DFT results

Na$_2$PoO$_2$(OH)$_4$ [C2/c] by r²SCAN+rVV10 → average volume per atom 10.6 Å³/atom
Mg$_2$Co$_3$CrS$_8$ [R$\bar{3}$m] by r²SCAN → average volume per atom 17.2 Å³/atom
Ba2Mg3AgBi4 [P-4m2] by r²SCAN+rVV10 → average volume per atom 30.9 Å³/atom
La$_8$Rh$_2$IrPt [P2/m] by r²SCAN → average volume per atom 33.8 Å³/atom